Computed values

MACE-MPA-0 (machine-learned potential) gives B_{C} in Nb2C in P-3m1, No. 164 (substitution level 1/9) a substitution energy E_sub of 0.41 eV.
PET-OMat-S (machine-learned potential) predicts that W_{Nb} in A15 Nb3Ir (substitution level 1/24) has a substitution energy E_sub of 0.52 eV.
r2SCAN gives O substituting for N (next to 3 Hf and 3 Zr) in HfZr3N4 in P-6m2 (1 in 16) (remark: doubtful) a substitution energy E_sub of -1.72 eV.
PBE+rVV10L predicts that Ga_{Ge} (site 3 of 9) in ordered Ge0.9Si0.1 in Cm, No. 8 (substitution level 1/27) (remark: doubtful: it includes the strain energy of another functional's geometry) has a substitution energy E_sub of 0.11 eV.